First-principles data

DFT-r2SCAN run on Cu11Se6 (P-1) finished: crystal density = 6.30 g cm⁻³, energy relative to competing phases = 14 meV/atom, cohesive energy (E_coh) = 3.57 eV/atom, electronic density of states at the Fermi level N(EF) = 0.29 per eV per atom
DFT-r2SCAN run on SrBiZnVO6 (Pnma, no. 62) finished: bulk modulus B = 68 GPa
RPA, on RPBE's structures run on Nb3N2 (I4/mmm, no. 139), (001) facet, sites: 1 finished: adsorption energy of CO in the random phase approximation = -0.56 eV
DFT-r2SCAN run on SrLaZnSbO6 (P2_1, no. 4) finished: ΔHf = -2.56 eV/atom
HSE06, as a correction to r2SCAN+rVV10 run on Ca3MoO6 (R-3, no. 148), (11-20) facet (remark: from the mean of two faces 0.7 eV apart; about 0.6 eV less on a face of like energy) finished: IP (HSE06) = 6.18 eV, depth of the HSE06 conduction band minimum below the vacuum level = 2.14 eV
r2SCAN+rVV10 run on ZnNb7S16 (P2/c) finished: ΔHf = -1.06 eV/atom
r2SCAN+rVV10 run on NaInTe2 (I4/mcm, no. 140) finished: ΔHf = -0.73 eV/atom
DFT-HSE06 run on Y7ScO12 (R-3, no. 148) finished: magnetic moment = 0.00 μB/atom
DFT-r2SCAN run on Rh4AuSb12 (Im-3, no. 204) finished: magnetic moment = 0.00 μB/atom
r2SCAN+rVV10 run on Rb2HfTe3 (C2/m) finished: magnetic moment = 0.00 μB/atom
DFT-r2SCAN run on ZnIr2S4 (Fd-3m, no. 227), (100) facet finished: surface energy γ = 1.13 J/m²
DFT-r2SCAN run on Ti6TlB11 (R-3m, no. 166) finished: volume per atom = 9.6 Å³ per atom
DFT-r2SCAN run on Ba5Sc2Hf2O11F2 (I4/mmm) finished: weighted surface energy of the Wulff shape = 0.62 J/m², dominant facet family's share of the equilibrium crystal shape (ECS) area = 61 %, flatness of the Wulff polyhedron = 3.31, elongation of the equilibrium crystal shape = 1, sphericity (Wulff construction) = 0.72, energy of formation for a particle 5 nanometres in size = -3.558 eV/atom
DFT-r2SCAN run on Pd7PtIn2Al2 (Pm, no. 6) finished: magnetic moment = 0.00 μB/atom
r2SCAN+rVV10 run on LiAl5As4Se2 (Pmc2_1, no. 26) finished: volume per atom = 22.8 Å³ per atom
r2SCAN+rVV10 run on NdSbTe (P4/nmm, no. 129) finished: ΔHf = -1.41 eV/atom